DFT results

diamond-cubic germanium, complex formed by nitrogen on a lattice site and carbon on a lattice site, at the measured lattice, charge 0, C3v symmetry, local vibrational mode: the 2nd highest of 3, 2-fold degenerate by HSE06 (remark: the cell may be too small) => harmonic vibrational frequency (64-site supercell, single k-point) 588 1/cm
NH2/NH-terminated amorphous Si3N4 (4.3 NH2/nm², 4.3 NH/nm²), band of the antisymmetric Si-C stretch of CH3 bonded to Si (mixed with the antisymmetric Si-N stretch of N bonded to three Si; the higher in wavenumber of 2 such; one mode per cell) at the reacting site after the step N-H* + SiMe3(NMe2) → N-SiMe3* + HNMe2, 1.2 nm² surface cell by rev-vdW-DF2 (remark: such values missed their lab check in r2SCAN+rVV10; one small patch, and a learned potential made the glass; the product may have lower forms; less sure, as it couples to atoms that were held) => harmonic wavenumber 703 1/cm
α-cristobalite SiO2(101) slab bearing 4.9 single silanols (≡Si-OH) per square nanometer of surface, gain peak (mostly the Si-O stretch of O bonded to In and Si) in the infrared difference spectrum (after less before, reacting groups only, field normal to the surface, 20 cm-1 line width) of the step In-O-H* + HfCl4 → In-O-HfCl3* + HCl (earlier: InMe3 binds at O-H and loses Me as CH4, then H2O replaces the grafted group's Me with OH, releasing CH4 (twice)), 1.6 nm² surface cell by r2SCAN+rVV10 (remark: such values missed their lab check in r2SCAN+rVV10; the product may have lower forms) => harmonic wavenumber 1064 1/cm
pristine (0001) facet of alpha-Al2O3, gain peak (mostly the rock of CH3 bonded to N; the 2nd highest in wavenumber of 4 such) in the infrared difference spectrum (after less before, reacting groups only, field normal to the surface, 20 cm-1 line width) of the step SiMe2(NMe2)2 → SiMe2(NMe2)* + NMe2*, 1.4 nm² surface cell by r2SCAN+rVV10 (remark: such values missed their lab check in r2SCAN+rVV10; other bonds also changed, which the equation doesn't show; the product may have lower forms) => harmonic wavenumber 1243 1/cm
clean W(110), band of the C-H stretch of CH bonded to two C and W (mixed with the C-H stretch of CH bonded to two C and two W; 2 modes per cell) at the reacting site after the step RuCp2 → Ru(C5H5)* + C5H5*, 1.1 nm² surface cell by r2SCAN+rVV10 (remark: such values missed their lab check in r2SCAN+rVV10; the product may have lower forms) => intensity-weighted centroid of the harmonic frequencies 3149 1/cm, anharmonic wavenumber ν̃_anh (Morse approximation) 3015 1/cm, harmonic frequency of the deuterated isotopologue (D replacing H) 2324 1/cm
H–Si(100)(2×1) with one Si–H bond per dimer atom, band of the Si-H stretch of SiH bonded to three Si (3 modes per cell) at the reacting site before the step Si-H* + CoCp2 → Si-C5H5* + CoH(C5H5), 1.2 nm² surface cell by rev-vdW-DF2 => intensity-weighted centroid of the harmonic frequencies 2081 1/cm
cubic yttrium(III) oxide, complex formed by a substitutional silicon impurity at the yttrium site and a substitutional nitrogen impurity at the oxygen site, charge +1, C1 symmetry, local vibrational mode: the highest of 5, shared by the defect's Si and N by r2SCAN (remark: its lab check passed, but had no case like this) => harmonic wavenumber 780 1/cm, ω_harm (defect ²⁸Si → ³⁰Si) 769 1/cm, harmonic vibrational frequency with the defect's ¹⁴N replaced by ¹⁵N 778 1/cm
(001) facet of monoclinic HfO2 hydroxylated to 7.6 bridging OH sites per nm², band of the bend of OH bonded to two Hf (the 4th highest in wavenumber of 5 such; 2 modes per cell) at the reacting site after the step O-H* + (O)2HfCl2* → (O)3HfCl* + HCl (earlier: HfCl4 binds at O-H and loses Cl as HCl, then the grafted group loses Cl as HCl to another O-H; one surface proton had also moved), 1.1 nm² surface cell by PBEsol (remark: such values missed their lab check in r2SCAN+rVV10; the product may have lower forms) => intensity-weighted centroid of the harmonic frequencies 827 1/cm
clean Rh(111), band of the antisymmetric deformation of CH3 bonded to three Rh (2 modes per cell) at the reacting site after the step InMe3 → InMe2* + Me*, 1.0 nm² surface cell by rev-vdW-DF2 (remark: such values missed their lab check in r2SCAN+rVV10; the product may have lower forms) => intensity-weighted centroid of the harmonic frequencies 1266 1/cm
wurtzite GaN [P63mc], Sc on Ga's site next to interstitial N, charge -1, C1 symmetry, local vibrational mode: the highest of 5, an asymmetric N-N-Ga stretch by HSE06 at r2SCAN's lattice (remark: the structure may be metastable in r2SCAN) => harmonic wavenumber 1146 1/cm
2×2 In0.5Ga0.5P(001) surface under H coverage, band of the Zn-C stretch of CH3 bonded to Zn (one mode per cell) at the reacting site after the step Zn(CH3)2(g) + H* → ZnCH3* + CH4(g) (at a surface P atom; with one H on each dimer), 1.3 nm² surface cell by r2SCAN+rVV10 (remark: the product may have lower forms) => harmonic wavenumber 588 1/cm, harmonic frequency of the deuterated isotopologue (D replacing H) 539 1/cm
a-InGaZnO4 surface at a coverage of 6.9 OH/nm², gain peak (mostly the O-H stretch of OH bonded to Ga and Mo) in the infrared difference spectrum (after less before, reacting groups only, field normal to the surface, 20 cm-1 line width) of the step O-H* + MoO2Cl2 → O-MoO2Cl* + HCl, 1.2 nm² surface cell by r2SCAN+rVV10 (remark: such values missed their lab check in r2SCAN+rVV10; one small patch, and a learned potential made the glass; the product may have lower forms) => harmonic wavenumber 3788 1/cm